Calculated properties

- orthorhombic palladium platinum germanide (PdPtGe2) [No. 31], (100) face, 5.5 Å film: GGA-PBEsol density of states within about 0.2 eV of the Fermi level 0.471 states/eV per atom
- orthorhombic CrGaS2Br2 [No. 25], ultrathin sheet, 1 layer: DFT-LDA largest spin moment on one atom 2.667 μB
- r-boron nitride, ultrathin sheet, 4 layers: rVV10 (remark: doubtful) electron affinity 1.9 eV [expt.: BN (cubic, F-43m): electron affinity -0.3 eV]
- rhombohedral gallium aluminum arsenide (Ga2Al3As5) [No. 160], (11-20) face, 4.1 Å film: GGA-PBE mean distance to the nearest neighbour 2.420 Å, distance between the film's outermost nuclei 2.525 Å, shortest distance between two atoms 2.414 Å
- Cd2SSe [R3m], neutral S interstitial, 28-atom cell: GGA-PBE calculated widest gap near the Fermi level 0.898 eV, calculated gap between filled and empty levels 0.898 eV
- monoclinic strontium zinc antimonide (Sr3Zn4Sb4) [No. 12], neutral antimony vacancy (V_Sb) (6-fold site), 33-atom cell, from the pure elements: GGA-PBEsol formation energy -0.2 eV
- orthorhombic Ga2InP2As [No. 44]: PET-OMAD-S (machine-learned potential) volume 23 Å³/atom
- monoclinic lithium cobalt fluoride (LiCoF4) [No. 14], (010) face, 9.6 Å film: r²SCAN+rVV10 (remark: not the ground state) magnetic moment 0.7 μB/atom
- trigonal tin platinum sulfide (SnPt3S8) [No. 164]: DFT-LDA calculated band gap 0.1 eV
- rutile chromium dioxide(100) slab, 4.4 Å film: DFT-LDA work function 6.0 eV
- Mg2GeSiN4 [Pc]: GGA-PBEsol lattice constant a 5.085 Å, lattice constant b 5.387 Å, lattice constant c 8.275 Å
- FeB-type titanium monosilicide(010) slab [No. 62], 11.0 Å film: DFT-LDA calculated band gap 0.0 eV [expt.: bulk TiSi (Pnma): band gap 0 eV (metallic, no gap)]
- PtPdSi2 [P4mm], Ge substituting for Si (next to 4 Pd and 2 Pt), 1 in 16: MACE-MPA-0 (machine-learned potential) substitution energy 0.4 eV
- trigonal scandium indium nitride (Sc5InN6) [No. 164], neutral scandium vacancy (V_Sc) (site 3 of 3), 48-atom cell, from the pure elements: GGA-PBEsol (remark: doubtful) formation energy 9.8 eV
- rhombohedral SnGeSSe [No. 160], phosphorus on the selenium site (P_Se), 25% P: GGA-PBE calculated widest gap near the Fermi level 0.252 eV, calculated gap between filled and empty levels 0.000 eV
- monoclinic HfSnS2Se2 [No. 6], ultrathin sheet, 2 layers: HSE (remark: doubtful) electron affinity 6.1 eV
- cubic nickel zinc antimonide (NiZnSb) [No. 216], (110) face, 10.3 Å film: GGA-PBEsol (remark: doubtful) density of states within about 0.2 eV of the Fermi level 0.408 states/eV per atom
- monoclinic Sn3SiS8 [No. 5]: PET-OMat-S (machine-learned potential) formation energy -0.4 eV/atom
- tetragonal thorium nickel germanide (ThNi2Ge2) [No. 139], gallium on the germanium site (Ga_Ge), under +0.75% of biaxial strain in the (001) plane (on the ordered crystal's own axes), 1 in 10: r²SCAN density of states within about 0.4 eV of the Fermi level 0.673 states/eV per atom
- KZnLaH6 [P3m1]: GGA-PBEsol calculated widest gap near the Fermi level 1.342 eV, calculated gap between filled and empty levels 1.342 eV
- rhombohedral intermetallic W3Mo4 [No. 160], chromium on the tungsten site (Cr_W) (next to 4 Mo and 4 W), 1 in 12: GGA-PBEsol substitution energy 0.3 eV
- tausonite (strontium titanate), tantalum on the titanium site (Ta_Ti), 1 in 8: mBJ calculated widest gap near the Fermi level 2.938 eV, calculated gap between filled and empty levels 0.000 eV [expt.: undoped SrTiO3 (cubic perovskite, Pm-3m): band gap 3.2 eV]
- WMoO6 [Pm], sheet, 1 layer: r²SCAN+rVV10 (remark: doubtful: it includes the strain energy of another functional's geometry) formation energy -2.1 eV/atom
- gallium phosphide, slab model of the (110) surface, about 12 Å thick, with N for the outermost P: GGA-PBEsol work function 4.9 eV